Simulation summary

1. KNiScS3 in P2_1/m: r²SCAN shifted to the HSE06 gap n at 589 nm 2.10
2. AgIrF6 in C2/m: r²SCAN shifted to the HSE06 gap n at 589 nm 1.57, absorption coefficient at 589 nm from direct transitions 42 per μm
3. FrCuPuSe3 in Cmcm: r²SCAN+rVV10 shifted to the HSE06 gap n at 589 nm 2.16
4. CaAcCr2O8 in I-4m2: r²SCAN+U shifted to the HSE06 gap n at 589 nm 0.69, absorption coefficient at 589 nm from direct transitions 10 per μm
5. AgMoBrCl6 in P1: r²SCAN+rVV10 shifted to the HSE06 gap n at 589 nm 1.78
6. LiNpCl6 in C2/m: r²SCAN+rVV10 shifted to the HSE06 gap principal refractive index at 589 nm (4° from b) 1.97, real part of the refractive index at 589 nm with the electric field 37° off the a axis 2.01, n at 589 nm along the indicatrix axis 18° from the crystallographic c axis 2.06
7. Li2FeBr4 in Cmmm: r²SCAN+U shifted to the HSE06 gap index of refraction along a at a wavelength of 589 nm 1.91, refractive index along the b axis at 589 nm 1.95, refractive index along the c axis at 589 nm 1.94
8. RbFeH4 in C2/m: r²SCAN shifted to the HSE06 gap n at 589 nm 1.75
9. C28H22Br4O4 in P-1: r²SCAN+rVV10 shifted to the HSE06 gap n at 589 nm 1.62
10. Ba3Sr5Mo8O24 in P222: r²SCAN+U shifted to the HSE06 gap n at 589 nm 2.26
11. Y5Nb2O12 in C2/m: r²SCAN shifted to the HSE06 gap n at 589 nm 1.44
12. C26H20N2S6 in P-1: r²SCAN+rVV10 shifted to the HSE06 gap n at 589 nm 1.89